Simulation summary

Zr3GeO8 (I-42m), Li substituting for Zr (8-fold site), 1 in 6 by DFT-HSE06 -> theoretical width of the largest electronic gap close to EF 3.700 eV, theoretical energy of the lowest unoccupied state relative to the highest occupied state 0.218 eV, M_tot per cell 3 μ_B, largest atomic spin magnetic moment 0.598 μ_B
trirutile ZnTa2O6 by PBEsol+U -> theoretical width of the largest electronic gap close to EF 2.701 eV, theoretical energy of the lowest unoccupied state relative to the highest occupied state 2.701 eV; vs experiment: ZnTa2O6 (Pbcn): band gap = 4.36 eV
In4Ga3P6As (R3m), Si at the P position (site 1 of 6), substitution level 1/18 by DFT-r2SCAN (remark: doubtful) -> theoretical width of the largest electronic gap close to EF 0.556 eV
Ca4NiO6 (R-3c), Sc substituting for Ca (8-fold site), 12.5% Sc by DFT-PBEsol -> theoretical width of the largest electronic gap close to EF 1.670 eV, theoretical energy of the lowest unoccupied state relative to the highest occupied state 0.101 eV
ilmenite NiTiO3 (R-3), W substituting for Ti, 1 in 8 by DFT-PBEsol (remark: not the ground state) -> theoretical width of the largest electronic gap close to EF 0.486 eV, theoretical energy of the lowest unoccupied state relative to the highest occupied state 0.000 eV
Ag2HgO4 (I41/a) by PBE0 -> theoretical width of the largest electronic gap close to EF 2.553 eV, theoretical energy of the lowest unoccupied state relative to the highest occupied state 2.553 eV
MgPb2S2Se (P3m1) by r2SCAN+rVV10 -> theoretical width of the largest electronic gap close to EF 0.684 eV, theoretical energy of the lowest unoccupied state relative to the highest occupied state 0.684 eV
AtCl3 (Cmc21) by DSH -> theoretical width of the largest electronic gap close to EF 3.111 eV, theoretical energy of the lowest unoccupied state relative to the highest occupied state 3.111 eV